HSE06 gives Te_In in InS (indium(II) sulfide) (Pnnm) (1 in 16) a calculated largest eigenvalue gap in the neighborhood of the Fermi level of 1.358 eV and a calculated HOMO-LUMO gap of 0.000 eV. Experimentally, undoped InS (β, orthorhombic, Pnnm) has a band gap of 2.07 eV (indirect).
PET-OMat-S (machine-learned potential) gives the (100) surface of Si2CSn (Fmm2) (5.5 Å film) a surface energy of 0.97 J m⁻².
rMS-RPBEl predicts that the (0 1 0) surface plane of RhPd₅ (Cmmm) (11.6 Å film) (remark: doubtful: it includes the strain energy of another functional's geometry) has a surface energy of 1.61 J m⁻².
PET-OMat-S (machine-learned potential) predicts that NbMoHfTiO8 (P2) has an atomic volume of 13.5 Å³ per atom.
vdW-DF-cx gives TaIrCoAl (P4mm) an electronic density of states near the Fermi level (within about 0.4 eV) of 0.640 states/eV per atom.
LDA predicts that Cu_Mn (q = 0) in CuMnTe₂ (P4̄m2) (32-atom cell) has an electronic density of states near the Fermi level (within about 0.4 eV) of 0.557 states/eV per atom, a spin polarization around the Fermi energy of 44.77 %, a net spin magnetization integrated over the cell of 26.45 μB and a maximum local spin moment of 4.398 μB.
optB86b-vdW gives a two-dimensional (2D) nanosheet of Mo₄ReS₈Se₂ (Cm) (1 layer) (remark: doubtful: it includes the strain energy of another functional's geometry) a formation energy of -0.78 eV/atom.
r2SCAN+SOC predicts that Sb substituting for Te (site 4 of 4) in Hg3Zn5S4Te4 (Pm) (1 in 8) has an energy of substitution of 1.40 eV.